First-principles data

Ta(HCl)(NH₂)Cl₂ on N-terminated ε-TaN(101̄1) was studied in optB88-vdW//rev-vdW-DF2 (remark: the same calculation in rev-vdW-DF2 missed its lab check; some starts fell apart, so it may be short-lived), where its E_f (vs. Ta(s), HCl(g), NH₃(g), H₂(g)) equals -5.76 eV.
Within optB88-vdW//rev-vdW-DF2, CH₃CH₂CH adsorbed on C49 TiSi₂(021) with Si termination (a < c < b setting) (remark: the same calculation in rev-vdW-DF2 missed its lab check) is found to have a formation energy w.r.t. CH₄(g) + H₂(g) of 1.77 eV.
SiH₃SiH adsorbed on the (010) surface of ScSi with mixed Sc/Si termination (lattice parameters c < a < b) was studied in RPBE//rev-vdW-DF2 (remark: the same calculation in rev-vdW-DF2 missed its lab check), where its formation energy w.r.t. SiH₄(g) + H₂(g) equals -0.67 eV.
Within rev-vdW-DF2, cyclo[CCCH₂CCHCHCHCH](ads) on IrAl(110), Al/Ir-terminated (remark: this method missed its lab check) is found to have a formation energy w.r.t. CH₄(g) + H₂(g) of 9.56 eV.